DFT results

- trigonal AlGa5N5As (P3m1): r²SCAN+rVV10 mean atomic volume 12.8 A^3/atom
- tetragonal KAlSe2 (I4/mcm): DFT-PBEsol (remark: doubtful) m_h* (harmonic average over directions) 0.770 m_0
- hexagonal Au6InSn (P-6m2): PET-OMAD-S (machine-learned potential) mean atomic volume 18.2 A^3/atom
- tetragonal CoRu2Cu (P4/mmm): r²SCAN+SOC net magnetization 0.66 μB per atom
- tetragonal NdIrSb (I4_1md): MS-B86bl (remark: doubtful: it includes the strain energy of another functional's geometry) E_form -0.77 eV/atom
- rhombohedral Pt3Mn4 (R3), 5 GPa: HSE12s (remark: not the ground state) D(E) averaged from about 0.2 eV below to about 0.2 eV above E_F 0.356 states/eV per atom, DOS spin polarization near E_F -28.64 %, largest single-site spin moment (m_max) 4.513 μB
- orthorhombic MoO3 (Cmcm), +2% axial strain in the [100] direction: DFT-HSE06 calculated electronic band gap 1.10 eV; vs observed: unstrained MoO3 (α): band gap 3.0 eV (approximate, reported values vary from 2.7 to 3.2 eV)
- tetragonal Ta4WC4 (I4/m): MACE-MPA-0 (machine-learned potential) E_form -0.55 eV/atom